Compound, Space group, Method, V/N [Å3/atom]
SnAu2, Pnma, r²SCAN, 21
HfMgBi2O6, P21/c, r²SCAN, 13
Hg2BaO2, C2/m, r2SCAN+rVV10, 22
LiAgMgTe2, Pmc21, r2SCAN+rVV10, 27